Within DFT-PBEsol, the tungsten vanadium silicide WVSi₄ [P4/nmm, tetragonal] is found to have an electrical resistivity at 300 K of 18 micro-ohm cm.